| Formula | System | Functional | Minimum O-Ir internuclear distance [angstrom] | QTAIM (Bader) atomic charge of the O solute [e] | Dilation normal to the GB plane relative to the clean GB [angstrom] |
|---|---|---|---|---|---|
| O at the Σ5 (001) twist grain boundary in fcc Ir | substituting for Ir, 2.71 solute atoms per nm² | r2SCAN | 1.98 | -0.87 | -0.06 |